Calculated properties

At the HSE06 ΔSCF on r2SCAN+rVV10 geometries level, an F atom (in C2HF3O2; bonded to C; one of 3 alike) of reacted CF3COOH (inserted into a surface Si-Si bond) on Si(100)-(2×1), with one H on each dimer atom (coverage 0.85 per nm²) (remark: other products may be lower) shows a BE(F 1s) relative to E_vac of the surface prior to adsorption (single-line experimental calibration) of 692.70 eV. At the r2SCAN level, the C11b WSi2 grain boundary (asymmetric, 64°, planes (7 -5 10)/(3 -1 22)) (remark: a lower structure may exist) shows a distance from the center of the largest interstitial hole to the nearest nucleus of 2.25 Å.